Simulation summary

MFM capacitor of tetragonal (P4mm) PbTiO3 (001) with its Ir-terminated IrAl(001) top and bottom electrodes shorted, 16 cation planes thick, ending in TiO2 below and PbO above, CsCl-type IrAl strained to fit the film, abrupt single-domain model, polarized away from the top interface, planes counted from the interface that the polarization points away from / r2SCAN+rVV10 (remark: not checked against measurements; the electrode is strained by up to 8.3%) / out-of-plane polar displacement of cations relative to anions in cation layer 7: 0.38 Å / out-of-plane polar displacement of cations relative to anions in cation layer 8: 0.29 Å / out-of-plane polar displacement of cations relative to anions in cation layer 9: 0.38 Å / out-of-plane polar displacement of cations relative to anions in cation layer 10: 0.29 Å / out-of-plane polar displacement of cations relative to anions in cation layer 11: 0.38 Å / out-of-plane polar displacement of cations relative to anions in cation layer 12: 0.29 Å
a shorted capacitor of wurtzite AlN (0001) between SrO-ended SrMoO3(001) electrodes, 8 cation planes thick, cubic perovskite SrMoO3 strained to fit the film, single domain, planes counted from the interface that the polarization points away from / r2SCAN+rVV10 (remark: not checked against measurements; an electrode reconstructed; an interface reacted) / out-of-plane polar displacement of cations relative to anions in cation layer 7: 0.53 Å / out-of-plane polar displacement of cations relative to anions in cation layer 8: 0.48 Å
wurtzite-phase Al0.67Sc0.33N (0001) layer between two grounded N-terminated VN (111) contacts, 8-cation-layer monodomain film, minority cations ordered in zigzag chains, sharp interfaces, NaCl-type VN electrodes strained to the film lattice, layer index increasing in the direction of the polarization / r2SCAN+rVV10 (remark: not checked against measurements; an electrode reconstructed) / out-of-plane polar displacement of cations relative to anions in cation layer 7: 0.49 Å / out-of-plane polar displacement of cations relative to anions in cation layer 8: 0.54 Å
short-circuited TiB2(0001)/Al0.75Sc0.25N(0001)/TiB2(0001) capacitor with a wurtzite film and B-terminated electrodes, 8 cation planes thick, ordered alloy with zigzag chains of the rarer cation, AlB2-type TiB2 strained to fit the film, abrupt single-domain model, planes counted from the interface that the polarization points away from / r2SCAN+rVV10 (remark: not checked against measurements; the electrode is strained by up to 6.8%) / out-of-plane polar displacement of cations relative to anions in cation layer 7: 0.57 Å / out-of-plane polar displacement of cations relative to anions in cation layer 8: 0.60 Å
a shorted capacitor of tetragonal (P4mm) BaTiO3 (001) between RuO2-ended SrRuO3(001) electrodes, 17 cation planes thick, ending in BaO, at -1% biaxial strain, cubic perovskite SrRuO3 strained to fit the film, abrupt single-domain model, planes counted from the interface that the polarization points away from / r2SCAN+rVV10 (remark: not checked against measurements) / out-of-plane polar displacement of cations relative to anions in cation layer 7: 0.09 Å / out-of-plane polar displacement of cations relative to anions in cation layer 8: 0.12 Å / out-of-plane polar displacement of cations relative to anions in cation layer 9: 0.09 Å / out-of-plane polar displacement of cations relative to anions in cation layer 10: 0.12 Å / out-of-plane polar displacement of cations relative to anions in cation layer 11: 0.09 Å / out-of-plane polar displacement of cations relative to anions in cation layer 12: 0.12 Å
w-AlN(0001) capacitor (Pt(111) electrodes, shorted, V = 0), sharp-interface monodomain model, 10 cation planes numbered from tail to head of P, Pt (fcc, Fm-3m) strained to the film's in-plane cell / r2SCAN+rVV10 (remark: not checked against measurements; an electrode reconstructed) / out-of-plane polar displacement of cations relative to anions in cation layer 7: 0.59 Å / out-of-plane polar displacement of cations relative to anions in cation layer 8: 0.59 Å / out-of-plane polar displacement of cations relative to anions in cation layer 9: 0.59 Å / out-of-plane polar displacement of cations relative to anions in cation layer 10: 0.63 Å
a shorted capacitor of tetragonal (P4mm) BaTiO3 (001) between O-ended RuO2(110) electrodes, 11 cation planes thick, ending in BaO, rutile RuO2 strained to fit the film, single domain, planes counted from the interface that the polarization points away from / r2SCAN+rVV10 (remark: not checked against measurements; an interface reacted) / out-of-plane polar displacement of cations relative to anions in cation layer 7: 0.09 Å / out-of-plane polar displacement of cations relative to anions in cation layer 8: 0.09 Å / out-of-plane polar displacement of cations relative to anions in cation layer 9: 0.12 Å / out-of-plane polar displacement of cations relative to anions in cation layer 10: 0.05 Å / out-of-plane polar displacement of cations relative to anions in cation layer 11: -0.01 Å
short-circuited MoN(0001)/AlN(0001)/MoN(0001) capacitor with a wurtzite film and N-terminated electrodes, 8 cation layers in the film, MoN (NiAs prototype) strained to the film's in-plane lattice, sharp-interface monodomain model, layers indexed from tail to head of P / r2SCAN+rVV10 (remark: not checked against measurements; an electrode reconstructed) / out-of-plane polar displacement of cations relative to anions in cation layer 7: 0.60 Å / out-of-plane polar displacement of cations relative to anions in cation layer 8: 0.63 Å
(001)-oriented ferroelectric PbTiO3 film (P4mm) sandwiched between short-circuited TiN(001) electrodes, 17 cation planes thick, ending in PbO, rock-salt TiN strained to fit the film, abrupt single-domain model, planes counted from the interface that the polarization points away from / r2SCAN+rVV10 (remark: not checked against measurements; the electrode is strained by up to 8.1%) / out-of-plane polar displacement of cations relative to anions in cation layer 7: 0.48 Å / out-of-plane polar displacement of cations relative to anions in cation layer 8: 0.34 Å / out-of-plane polar displacement of cations relative to anions in cation layer 9: 0.48 Å / out-of-plane polar displacement of cations relative to anions in cation layer 10: 0.34 Å / out-of-plane polar displacement of cations relative to anions in cation layer 11: 0.47 Å / out-of-plane polar displacement of cations relative to anions in cation layer 12: 0.34 Å
wurtzite-phase AlN (0001) layer between two grounded O-terminated IrO2 (101) contacts, 8 cation planes thick, rutile IrO2 strained to fit the film, single domain, planes counted from the interface that the polarization points away from / r2SCAN+rVV10 (remark: not checked against measurements; an electrode reconstructed; an interface reacted) / out-of-plane polar displacement of cations relative to anions in cation layer 7: 0.58 Å / out-of-plane polar displacement of cations relative to anions in cation layer 8: 0.58 Å
ferroelectric t-KNbO3(001) (P4mm) between (001)-oriented gold plates with no voltage across them, 17 cation planes thick, ending in NbO2, fcc Au strained to fit the film, abrupt single-domain model, planes counted from the interface that the polarization points away from / r2SCAN+rVV10 (remark: not checked against measurements) / out-of-plane polar displacement of cations relative to anions in cation layer 7: 0.12 Å / out-of-plane polar displacement of cations relative to anions in cation layer 8: 0.07 Å / out-of-plane polar displacement of cations relative to anions in cation layer 9: 0.10 Å / out-of-plane polar displacement of cations relative to anions in cation layer 10: 0.05 Å / out-of-plane polar displacement of cations relative to anions in cation layer 11: 0.06 Å / out-of-plane polar displacement of cations relative to anions in cation layer 12: 0.03 Å
w-Al0.67Sc0.33N(0001) capacitor (Pt(111) electrodes, shorted, V = 0), 8 cation planes thick, ordered alloy with zigzag chains of the rarer cation, at +1% biaxial strain, fcc Pt strained to fit the film, abrupt single-domain model, planes counted from the interface that the polarization points away from / r2SCAN+rVV10 (remark: not checked against measurements) / out-of-plane polar displacement of cations relative to anions in cation layer 7: 0.48 Å / out-of-plane polar displacement of cations relative to anions in cation layer 8: 0.53 Å
w-Al0.67Sc0.33N(0001) capacitor (Al(111) electrodes, shorted, V = 0), 8 cation planes thick, ordered alloy with zigzag chains of the rarer cation, fcc Al strained to fit the film, abrupt single-domain model, with 1/3 H added for each outermost cation at its top interface, polarized toward the top interface, planes counted from the interface that the polarization points away from / r2SCAN+rVV10 (remark: not checked against measurements; an electrode reconstructed) / out-of-plane polar displacement of cations relative to anions in cation layer 7: 0.50 Å / out-of-plane polar displacement of cations relative to anions in cation layer 8: 0.53 Å
wurtzite-phase Zn0.67Mg0.33O (0001) layer between two grounded Ti-terminated TiN (111) contacts, 8 cation planes thick, ordered alloy with zigzag chains of the rarer cation, rock-salt TiN strained to fit the film, single domain, planes counted from the interface that the polarization points away from / r2SCAN+rVV10 (remark: not checked against measurements; the electrode is strained by up to 6.1%; an interface reacted) / out-of-plane polar displacement of cations relative to anions in cation layer 7: 0.70 Å / out-of-plane polar displacement of cations relative to anions in cation layer 8: -1.41 Å
ferroelectric t-PbZr0.5Ti0.5O3(001) (P4mm) between (001)-oriented platinum plates with no voltage across them, 17 cation planes thick, ending in (Zr,Ti)O2, ordered alloy, fcc Pt strained to fit the film, abrupt single-domain model, planes counted from the interface that the polarization points away from / r2SCAN+rVV10 (remark: not checked against measurements) / out-of-plane polar displacement of cations relative to anions in cation layer 7: 0.35 Å / out-of-plane polar displacement of cations relative to anions in cation layer 8: 0.47 Å / out-of-plane polar displacement of cations relative to anions in cation layer 9: 0.35 Å / out-of-plane polar displacement of cations relative to anions in cation layer 10: 0.47 Å / out-of-plane polar displacement of cations relative to anions in cation layer 11: 0.35 Å / out-of-plane polar displacement of cations relative to anions in cation layer 12: 0.47 Å
short-circuited MIM structure (insulator: wurtzite AlN(0001), electrodes: IrAl(110)), 8 cation layers in the film, IrAl (CsCl prototype) strained to the film's in-plane lattice, sharp-interface monodomain model, layers indexed from tail to head of P / r2SCAN+rVV10 (remark: not checked against measurements; the electrode is strained by up to 5.8%) / out-of-plane polar displacement of cations relative to anions in cation layer 7: 0.59 Å / out-of-plane polar displacement of cations relative to anions in cation layer 8: 0.62 Å
short-circuited MIM structure (insulator: wurtzite AlN(0001), electrodes: RhAl(110)), 8 cation layers in the film, RhAl (CsCl prototype) strained to the film's in-plane lattice, sharp-interface monodomain model, layers indexed from tail to head of P / r2SCAN+rVV10 (remark: not checked against measurements; the electrode is strained by up to 6.4%) / out-of-plane polar displacement of cations relative to anions in cation layer 7: 0.59 Å / out-of-plane polar displacement of cations relative to anions in cation layer 8: 0.62 Å
a shorted capacitor of wurtzite AlN (0001) between MoSi2(110) electrodes, 8 cation planes thick, tetragonal MoSi2 strained to fit the film, abrupt single-domain model, polarized from bottom to top, with one N moved from the film's outermost layer into the electrode at the top interface, one per 75 Å², neutral cell, planes counted from the interface that the polarization points away from / r2SCAN+rVV10 (remark: not checked against measurements; an electrode reconstructed) / out-of-plane polar displacement of cations relative to anions in cation layer 7: 0.56 Å / out-of-plane polar displacement of cations relative to anions in cation layer 8: 0.71 Å
wurtzite-phase GaN (0001) layer between two grounded Zr-terminated ZrN (111) contacts, NaCl-type ZrN strained onto a film of 8 cation planes, sharp-interface monodomain model, first plane at the tail of the polarization vector / r2SCAN+rVV10 (remark: not checked against measurements) / out-of-plane polar displacement of cations relative to anions in cation layer 7: 0.69 Å / out-of-plane polar displacement of cations relative to anions in cation layer 8: -0.99 Å
wurtzite-phase Al0.75Y0.25N (0001) layer between two grounded N-terminated NbN (111) contacts, 8-cation-layer monodomain film, minority cations ordered in zigzag chains, sharp interfaces, NaCl-type NbN electrodes strained to the film lattice, layer index increasing in the direction of the polarization / r2SCAN+rVV10 (remark: not checked against measurements; the electrode is strained by up to 7.4%; an electrode reconstructed) / out-of-plane polar displacement of cations relative to anions in cation layer 7: 0.55 Å / out-of-plane polar displacement of cations relative to anions in cation layer 8: 0.57 Å
a shorted capacitor of tetragonal (P4mm) KNbO3 (001) between Ru-ended RuAl(001) electrodes, 17 cation planes thick, ending in NbO2, CsCl-type RuAl strained to fit the film, abrupt single-domain model, planes counted from the interface that the polarization points away from / r2SCAN+rVV10 (remark: not checked against measurements; the electrode is strained by up to 5.8%) / out-of-plane polar displacement of cations relative to anions in cation layer 7: 0.11 Å / out-of-plane polar displacement of cations relative to anions in cation layer 8: 0.06 Å / out-of-plane polar displacement of cations relative to anions in cation layer 9: 0.11 Å / out-of-plane polar displacement of cations relative to anions in cation layer 10: 0.06 Å / out-of-plane polar displacement of cations relative to anions in cation layer 11: 0.11 Å / out-of-plane polar displacement of cations relative to anions in cation layer 12: 0.06 Å
w-ZnO(0001) capacitor (Au(111) electrodes, shorted, V = 0), sharp-interface monodomain model, 8 cation planes numbered from tail to head of P, Au (fcc, Fm-3m) strained to the film's in-plane cell / r2SCAN+rVV10 (remark: not checked against measurements; an electrode reconstructed) / out-of-plane polar displacement of cations relative to anions in cation layer 7: 0.61 Å / out-of-plane polar displacement of cations relative to anions in cation layer 8: 0.66 Å
MFM capacitor of tetragonal (P4mm) PbTiO3 (001) with its Ru-terminated RuAl(001) top and bottom electrodes shorted, 17 cation planes with TiO2 outermost, RuAl (structure type CsCl) strained to the film's in-plane cell, sharp-interface monodomain model, planes indexed across the film from the tail to the head of P / r2SCAN+rVV10 (remark: not checked against measurements; the electrode is strained by up to 8.0%) / out-of-plane polar displacement of cations relative to anions in cation layer 7: 0.29 Å / out-of-plane polar displacement of cations relative to anions in cation layer 8: 0.38 Å / out-of-plane polar displacement of cations relative to anions in cation layer 9: 0.29 Å / out-of-plane polar displacement of cations relative to anions in cation layer 10: 0.37 Å / out-of-plane polar displacement of cations relative to anions in cation layer 11: 0.29 Å / out-of-plane polar displacement of cations relative to anions in cation layer 12: 0.37 Å
ferroelectric t-PbTiO3(001) (P4mm) between (001)-oriented platinum plates with no voltage across them, 21 cation planes thick, ending in PbO, fcc Pt strained to fit the film, abrupt single-domain model, planes counted from the interface that the polarization points away from / r2SCAN+rVV10 (remark: not checked against measurements) / out-of-plane polar displacement of cations relative to anions in cation layer 7: 0.46 Å / out-of-plane polar displacement of cations relative to anions in cation layer 8: 0.33 Å / out-of-plane polar displacement of cations relative to anions in cation layer 9: 0.45 Å / out-of-plane polar displacement of cations relative to anions in cation layer 10: 0.33 Å / out-of-plane polar displacement of cations relative to anions in cation layer 11: 0.45 Å / out-of-plane polar displacement of cations relative to anions in cation layer 12: 0.33 Å
a shorted capacitor of wurtzite Al0.67Sc0.33N (0001) between Ti-ended TiN(111) electrodes, 10 cation planes thick, ordered alloy with zigzag chains of the rarer cation, rock-salt TiN strained to fit the film, abrupt single-domain model, planes counted from the interface that the polarization points away from / r2SCAN+rVV10 (remark: not checked against measurements; the electrode is strained by up to 5.6%) / out-of-plane polar displacement of cations relative to anions in cation layer 7: 0.53 Å / out-of-plane polar displacement of cations relative to anions in cation layer 8: 0.53 Å / out-of-plane polar displacement of cations relative to anions in cation layer 9: 0.52 Å / out-of-plane polar displacement of cations relative to anions in cation layer 10: 0.56 Å
shorted PbTiO3 FeCAP (P4mm phase, (001) orientation) with SrO-terminated SrRuO3(001) on both sides, 25 cation planes thick, ending in TiO2, cubic perovskite SrRuO3 strained to fit the film, abrupt single-domain model, planes counted from the interface that the polarization points away from / r2SCAN+rVV10 (remark: not checked against measurements) / out-of-plane polar displacement of cations relative to anions in cation layer 7: 0.22 Å / out-of-plane polar displacement of cations relative to anions in cation layer 8: 0.28 Å / out-of-plane polar displacement of cations relative to anions in cation layer 9: 0.22 Å / out-of-plane polar displacement of cations relative to anions in cation layer 10: 0.28 Å / out-of-plane polar displacement of cations relative to anions in cation layer 11: 0.22 Å / out-of-plane polar displacement of cations relative to anions in cation layer 12: 0.28 Å
MFM capacitor of tetragonal (P4mm) PbTiO3 (001) with its Rh-terminated RhAl(001) top and bottom electrodes shorted, 17 cation planes with TiO2 outermost, RhAl (structure type CsCl) strained to the film's in-plane cell, sharp-interface monodomain model, planes indexed across the film from the tail to the head of P / r2SCAN+rVV10 (remark: not checked against measurements; the electrode is strained by up to 7.8%) / out-of-plane polar displacement of cations relative to anions in cation layer 7: 0.27 Å / out-of-plane polar displacement of cations relative to anions in cation layer 8: 0.35 Å / out-of-plane polar displacement of cations relative to anions in cation layer 9: 0.27 Å / out-of-plane polar displacement of cations relative to anions in cation layer 10: 0.35 Å / out-of-plane polar displacement of cations relative to anions in cation layer 11: 0.27 Å / out-of-plane polar displacement of cations relative to anions in cation layer 12: 0.35 Å
w-AlN(0001) capacitor (Mo(110) electrodes, shorted, V = 0), 12 cation planes thick, bcc Mo strained to fit the film, abrupt single-domain model, planes counted from the interface that the polarization points away from / r2SCAN+rVV10 (remark: not checked against measurements) / out-of-plane polar displacement of cations relative to anions in cation layer 7: 0.59 Å / out-of-plane polar displacement of cations relative to anions in cation layer 8: 0.59 Å / out-of-plane polar displacement of cations relative to anions in cation layer 9: 0.59 Å / out-of-plane polar displacement of cations relative to anions in cation layer 10: 0.59 Å / out-of-plane polar displacement of cations relative to anions in cation layer 11: 0.59 Å / out-of-plane polar displacement of cations relative to anions in cation layer 12: 0.63 Å
ferroelectric t-KNbO3(001) (P4mm) between (001)-oriented silver plates with no voltage across them, 16 cation planes thick, ending in NbO2 below and KO above, fcc Ag strained to fit the film, abrupt single-domain model, polarized toward the top interface, planes counted from the interface that the polarization points away from / r2SCAN+rVV10 (remark: not checked against measurements) / out-of-plane polar displacement of cations relative to anions in cation layer 7: 0.20 Å / out-of-plane polar displacement of cations relative to anions in cation layer 8: 0.15 Å / out-of-plane polar displacement of cations relative to anions in cation layer 9: 0.20 Å / out-of-plane polar displacement of cations relative to anions in cation layer 10: 0.15 Å / out-of-plane polar displacement of cations relative to anions in cation layer 11: 0.20 Å / out-of-plane polar displacement of cations relative to anions in cation layer 12: 0.15 Å
a shorted capacitor of wurtzite GaN (0001) between Hf-ended HfN(111) electrodes, 8 cation planes thick, rock-salt HfN strained to fit the film, single domain, planes counted from the interface that the polarization points away from / r2SCAN+rVV10 (remark: not checked against measurements; an interface reacted) / out-of-plane polar displacement of cations relative to anions in cation layer 7: 0.64 Å / out-of-plane polar displacement of cations relative to anions in cation layer 8: -1.91 Å
wurtzite AlN (0001) film sandwiched between short-circuited NiO2-terminated LaNiO3(001) electrodes, 8 cation planes thick, cubic perovskite LaNiO3 strained to fit the film, single domain, planes counted from the interface that the polarization points away from / r2SCAN+rVV10 (remark: not checked against measurements; an electrode reconstructed; an interface reacted) / out-of-plane polar displacement of cations relative to anions in cation layer 7: 0.59 Å / out-of-plane polar displacement of cations relative to anions in cation layer 8: 0.60 Å
short-circuited Mo(110)/Hf0.5Zr0.5O2(001)/Mo(110) capacitor with a polar Pca2_1 film, 8 cation planes thick, ordered alloy, bcc Mo strained to fit the film, abrupt single-domain model, polarization counted from cubic fluorite, with 1/2 O added and 1/2 H added for each outermost cation at its top interface, polarized away from the top interface, planes counted from the interface that the polarization points away from / r2SCAN+rVV10 (remark: not checked against measurements) / out-of-plane polar displacement of cations relative to anions in cation layer 7: 0.28 Å